Simulation summary

Crystal  Case  Theory  Result
aqueous [Sb(H3SiO4)(OH)2(H2O)] complex  seesaw, singlet, ligand bound by 1 O, protonated at O ×3; ligand, in any protonation state: silicate  B3LYP-D4/C-PCM with no outer waters  bond length from Sb to the ligand's O 2.042 Å; bond length from Sb to hydroxide 2.035 Å; bond length from Sb to water 2.637 Å
aqueous [Sb(NO3)(OH)2(H2O)2] complex  distorted square pyramidal, singlet, ligand bound by 1 O; ligand, in any protonation state: nitrate  B3LYP-D4/C-PCM with no outer waters  bond length from Sb to the ligand's O 2.387 Å; shortest bond length from Sb to hydroxide 1.997 Å; longest bond length from Sb to hydroxide 2.016 Å; shortest bond length from Sb to water 2.394 Å; longest bond length from Sb to water 2.858 Å